DFT results

VSn2PtSe8 [P2/m], substitutional nitrogen on the selenium site (N(Se)) (next to 1 Pt and 2 Sn), sublattice concentration 1/16 / HSE03 / net spin moment of the cell 2.202 μB / largest spin moment on one atom 1.826 μB
InSnI3 [Cmcm], substitutional sulfur on the iodine site (S(I)) (site 2 of 2), sublattice concentration 1/18 / DFT (PBEsol) / net spin moment of the cell 1 μB / largest spin moment on one atom 0.220 μB
cinnabar CdTe, substitutional niobium on the cadmium site (Nb(Cd)), sublattice concentration 1/12 / DFT (PBEsol) (remark: doubtful: the moment doesn't fit the electron count, so bands are partly filled on this k-mesh) / net spin moment of the cell 1.556 μB / largest spin moment on one atom 1.107 μB
Li2MoOF5 [Cm], neutral fluorine self-interstitial (F(i)), 27-atom host supercell / r2SCAN+D3(BJ)-ATM / net spin moment of the cell 2 μB / largest spin moment on one atom 0.532 μB
KOsOCl4, Ca substituting for K in a sheet, 1 in 4 / hybrid DFT (HSE06) (remark: doubtful) / net spin moment of the cell 0.973 μB
double perovskite Ba2ScSbO6, substitutional germanium on the antimony site (Ge(Sb)), sublattice concentration 1/4 / DFT (r2SCAN) (remark: doubtful) / net spin moment of the cell 0.328 μB / largest spin moment on one atom 0.027 μB
HfFe4Pt [F-43m], neutral platinum vacancy (V(Pt)), 24-atom host supercell / DFT (LDA) (remark: doubtful) / net spin moment of the cell 29.47 μB
Al2B5N7 [R3m], Zn substituting for B (site 2 of 5), 5% Zn / r2SCAN+D4 / net spin moment of the cell 1 μB / largest spin moment on one atom 0.193 μB